| Formula | Space group | Case | Method | Remark | Result |
|---|---|---|---|---|---|
| amorphous 1:4:1 indium-gallium-zinc oxide | - | Ga atom (neighbours O at 1.79, 1.81 and 1.83 Å; nearest metal Ga at 2.92 Å; 1.91 Å from the defect) at an O vacancy (charge +1; the missing O was bonded to 2 Ga and 1 Zn; nearest metals Ga at 1.8 Å, Ga at 1.9 Å, Zn at 2.2 Å, Zn at 3.6 Å and Zn at 3.7 Å) | LAK on r2SCAN geometries | not checked against measurements; a learned potential made the glass; the isotropic part lacks core polarization; this form is never the stable one in HSE06 | ⁶⁹Ga isotropic hyperfine coupling constant 527 MHz; ⁶⁹Ga principal HFCC (smallest in magnitude) 484 MHz; ⁶⁹Ga hyperfine principal value (intermediate in magnitude) 489 MHz; principal ⁶⁹Ga HFCC (largest in magnitude) 607 MHz |
| an O vacancy near the interface of Hf0.5Zr0.5O2/SiO2 on Si(001) | - | 1.7 Å into the amorphous SiO2 from interface 3, the second interface of SiO2 with Hf0.5Zr0.5O2, at a site bonded to 2 Si, Fermi level at the VBM of Si, against O2 molecules | DFT-HSE06 | one site in one model; not checked against measurements | E_f (q = +1) 6.66 eV; E_f (q = 0) 5.76 eV |
| a single W adatom on one layer of pseudomorphic Ta on W(110) | - | - | r2SCAN+rVV10 | this method missed its lab check on metal adatoms; the added element's arrangement is assumed | atomic adsorption energy with respect to the isolated atom (negative means binding) -5.810 eV |
| HfZrO4 | P-1 | interstitial N, an ordered alloy | r2SCAN with HSE06 band edges | a lower state may be missing; the guest may have taken a host atom's site; the host's gap may be too narrow | E(1−/3−) - E_VBM 3.50 eV; E_CBM - E(1−/3−) 1.87 eV |